First-principles data

AgZnPO4 in I-4, +1.6% biaxial strain in the (001) plane, other dimensions held / r2SCAN / static dielectric constant: 7.0
CaMg2H6 in P4/mmm, +1.6% biaxial strain in the (110) plane / r2SCAN / static dielectric constant: 13.4
monoclinic MgBiS$_{2}$I in No. 12 / PBEsol (remark: doubtful: differences from other cells or methods may come from unequal k-meshes, smearings or other settings) / static dielectric constant: 27.0
RbK₂H₂F in I4/mmm, #139 / PBEsol / static dielectric constant: 7.8
cubic LiYPdGe in No. 216 / PBEsol (remark: doubtful) / static dielectric constant: 26.5
monoclinic Cu$_{2}$Al$_{2}$S$_{3}$O in No. 6 / r2SCAN / static dielectric constant: 13.0
monoclinic PbSn$_{2}$ZnSe$_{2}$S$_{2}$ in No. 8 / r2SCAN / static dielectric constant: 23.4
cubic Ba$_{2}$ZrPbO$_{6}$ in No. 225, under uniaxial strain of -0.5% in the [111] direction / PBEsol / static dielectric constant: 49.7
triclinic Ag$_{2}$TaNb$_{5}$O$_{16}$ in No. 1 / r2SCAN / static dielectric constant: 28.7
rhombohedral ordered Cd$_{0.2}$Zn$_{0.8}$S in No. 160 / PBEsol / static dielectric constant: 9.2
orthorhombic CaCdZn$_{2}$S$_{4}$ in No. 38, uniaxial ε_[100] = +1.5%, ε$_{⊥}$ = 0 / PBEsol / static dielectric constant: 9.2
CaAlGaTe4 in Ama2 / r2SCAN (remark: doubtful) / static dielectric constant: 14.2
tetragonal ordered CaS$_{0.75}$Se$_{0.25}$ in No. 123, at 1.5 GPa / r2SCAN / static dielectric constant: 10.6
trigonal CdBe$_{7}$S$_{5}$Se$_{3}$ in No. 156, +1% (0001) biaxial strain / r2SCAN / static dielectric constant: 7.9
monoclinic LaYMo$_{2}$N$_{6}$ in No. 6, uniaxial ε_[001] = +2.4%, ε$_{⊥}$ = 0 / PBEsol (remark: doubtful) / static dielectric constant: 27.5
rhombohedral Ag$_{2}$HfWO$_{6}$ in No. 148 / r²SCAN+D3(BJ) / static dielectric constant: 103.9
tetragonal Cs$_{2}$CaCl$_{2}$I$_{2}$ in No. 139, uniaxial ε_[100] = +3%, ε$_{⊥}$ = 0 / r2SCAN / static dielectric constant: 6.4
hexagonal YTlSe$_{2}$ in No. 194 / PBEsol / static dielectric constant: 21.9
rhombohedral KRhSe$_{2}$ in No. 160 / PBEsol (remark: doubtful) / static dielectric constant: 14.2
rhombohedral strontium zinc oxide (SrZnO$_{2}$) in No. 166, +2% (10-10) biaxial strain, out-of-plane dimension fixed / r2SCAN / static dielectric constant: 7.0
hexagonal FrLuO$_{2}$ in No. 194 / r2SCAN / static dielectric constant: 19.3
tetragonal SrCdSn$_{2}$P$_{4}$ in No. 82 / r2SCAN (remark: doubtful) / static dielectric constant: 13.8
K2PtSe2 in Immm, on the lattice of K2PtS2 / PBEsol / static dielectric constant: 8.8
cubic lanthanum hafnate (La$_{2}$Hf$_{2}$O$_{7}$) in No. 227, fixed Lu$_{2}$Hf$_{2}$O$_{7}$ cell / r²SCAN+D3(BJ) / static dielectric constant: 17.3; vs experimental value: La2Hf2O7 (pyrochlore, Fd-3m): static permittivity 22 (298 K, approximate, 25 nm epitaxial film on Si(001), high frequency, C-V accumulation capacitance)